Calculated properties

hexagonal TlSbO3 (P6322, no. 182) | HSE06, with r2SCAN's spin-orbit correction | calculated photodiode Eg 3.15 eV
CaP2N4 (P21), wavelength: 193, thickness: 2000, diameter: 80, bias: 5, gap: HSE06, bands: semilocal | HSE06, without spin-orbit coupling | calculated photodiode Eg 5.59 eV
Bi2MoO6 (Pca21) | HSE06, with r2SCAN's spin-orbit correction | calculated photodiode Eg 3.20 eV
Hg2CdZnBr8 (R3m), wavelength: 355, thickness: 2000, diameter: 50, bias: 3, gap: HSE06, bands: semilocal | HSE06, with r2SCAN's spin-orbit correction | calculated photodiode Eg 2.82 eV
cubic Ag3AuSe2 (I4132, no. 214) | HSE06, with r2SCAN's spin-orbit correction | calculated photodiode Eg 0.84 eV
orthorhombic InSbS3 (Pnma, no. 62), wavelength: 355, thickness: 2000, diameter: 80, bias: 5, gap: HSE06, bands: semilocal | HSE06, with r2SCAN's spin-orbit correction | calculated photodiode Eg 2.10 eV
orthorhombic NdGaO3 (Pnma, no. 62), wavelength: 193, thickness: 2000, diameter: 80, bias: 5, gap: HSE06, bands: semilocal | HSE06, without spin-orbit coupling (remark: 4f levels left out) | calculated photodiode Eg 5.59 eV
BiZn2BF4 (I-4), wavelength: 580, thickness: 600, diameter: 10, bias: 0.5, gap: HSE06, bands: semilocal | HSE06, with r2SCAN's spin-orbit correction | calculated photodiode Eg 1.76 eV
orthorhombic BiSbS3 (Pnma, no. 62) | HSE06, with r2SCAN's spin-orbit correction | calculated photodiode Eg 1.31 eV
monoclinic GeSiH3 (C2/m, no. 12), wavelength: 355, thickness: 2000, diameter: 50, bias: 3, gap: HSE06, bands: semilocal | HSE06, with r2SCAN's spin-orbit correction | calculated photodiode Eg 3.21 eV
triclinic SrNdGaGeO6 (P-1, no. 2), wavelength: 248, thickness: 2000, diameter: 50, bias: 3, gap: G0W0, bands: semilocal | G0W0 from r2SCAN, without spin-orbit coupling (remark: 4f levels left out) | calculated photodiode Eg 4.86 eV
rhombohedral KNaScInO4 (R3m, no. 160), wavelength: 248, thickness: 2000, diameter: 50, bias: 3, gap: HSE06, bands: semilocal | HSE06, with r2SCAN's spin-orbit correction | calculated photodiode Eg 4.22 eV
tetragonal CuMg2AlTe4 (I-42m, no. 121), wavelength: 355, thickness: 2000, diameter: 80, bias: 5, gap: HSE06, bands: semilocal | HSE06, with r2SCAN's spin-orbit correction | calculated photodiode Eg 2.40 eV
Ba6Mg12Bi11Sb (P31m), wavelength: 980, thickness: 1000, diameter: 20, bias: 1, gap: HSE06, bands: hse06 | HSE06, with r2SCAN's spin-orbit correction | calculated photodiode Eg 0.57 eV
monoclinic MgGa2Te4 (Pc, no. 7), wavelength: 430, thickness: 400, diameter: 20, bias: 0.8, gap: HSE06, bands: semilocal | HSE06, with r2SCAN's spin-orbit correction | calculated photodiode Eg 1.83 eV
ZnGa2SiAs4 (I-42m), wavelength: 681, thickness: 600, diameter: 5, bias: 1.2, gap: HSE06, bands: hse06 | HSE06, with r2SCAN's spin-orbit correction | calculated photodiode Eg 1.61 eV